[r2SCAN+D4] Ge4Se9 in Pca21: density = 4.31 g/cc, formation energy with respect to competing phases = 4 meV per atom
[DFT (r2SCAN)] trigonal BiSb2Te3 in P-3m1: density = 6.70 g/cc, formation energy with respect to competing phases = 58 meV per atom, atomization energy per atom = 2.47 eV atom⁻¹, DOS(EF) = 0.02 per eV per atom
[DFT (r2SCAN)] ZrCo4Al in F-43m: density = 7.52 g/cc, formation energy with respect to competing phases = 79 meV per atom, atomization energy per atom = 4.96 eV atom⁻¹, DOS(EF) = 1.18 per eV per atom
[r2SCAN+U] monoclinic SrCoRuO5 (strontium cobalt ruthenium oxide) in P21/c: density = 5.42 g/cc, formation energy with respect to competing phases = 60 meV per atom
[r2SCAN+rVV10] hexagonal Sc5Sb3S in P63/mcm: density = 5.45 g/cc, formation energy with respect to competing phases = -8 meV per atom, atomization energy per atom = 4.92 eV atom⁻¹, DOS(EF) = 0.60 per eV per atom
[DFT (r2SCAN)] monoclinic CaGe4O9 in C2: density = 4.65 g/cc, formation energy with respect to competing phases = 27 meV per atom, atomization energy per atom = 5.14 eV atom⁻¹; vs measured: CaGe4O9 (hexagonal): density = 4.61 g/cm³
[DFT (r2SCAN)] orthorhombic La3IrSi2 (lanthanum iridium silicide) in Pnma: density = 7.04 g/cc, formation energy with respect to competing phases = 21 meV per atom, atomization energy per atom = 5.57 eV atom⁻¹, DOS(EF) = 0.32 per eV per atom
[DFT (r2SCAN)] rhombohedral Hf3FeCo8 intermetallic in R3m: density = 11.19 g/cc, formation energy with respect to competing phases = 47 meV per atom, atomization energy per atom = 5.35 eV atom⁻¹, DOS(EF) = 0.65 per eV per atom
[DFT (r2SCAN)] UVC2 in Pnma: density = 10.93 g/cc, formation energy with respect to competing phases = -35 meV per atom, atomization energy per atom = 6.82 eV atom⁻¹, DOS(EF) = 0.79 per eV per atom
[DFT (r2SCAN)] tetragonal Ho2CdGe2 (holmium cadmium germanide) in P4/mbm: density = 8.95 g/cc, formation energy with respect to competing phases = -32 meV per atom, DOS(EF) = 0.28 per eV per atom
[r2SCAN+rVV10] trigonal Y2OBr2 in P-3m1: density = 5.33 g/cc, formation energy with respect to competing phases = 195 meV per atom, atomization energy per atom = 5.25 eV atom⁻¹, DOS(EF) = 0.08 per eV per atom
[r2SCAN+rVV10] triclinic Bi24VSb7Te48 in P1: density = 7.04 g/cc, formation energy with respect to competing phases = 58 meV per atom, atomization energy per atom = 2.76 eV atom⁻¹